DFT results

crystal & symmetry & system & theory & remark & surface energy [J/m2] \\
\hline
(0001)-oriented Cu$_3$Sn surface & #194 & 4.3 Å thick film & LDA & doubtful: it includes the strain energy of another functional's geometry & 1.29 \\
(11-20)-oriented hcp Re surface & - & 12.4 Å thick film & r²SCAN & doubtful: it includes the strain energy of another functional's geometry & 3.25 \\
wurtzite GaN & P63mc & (10-10) surface, 11.2 Å film & PBE & - & 1.56 \\
SnSiO4 & Cmmm & (010) surface, 12.9 Å film & PBE & doubtful: it includes the strain energy of another functional's geometry & 1.08 \\